CsPbBr2Cl in P4/mmm; WC; hole mass (harmonic mean over directions): 0.150 m_e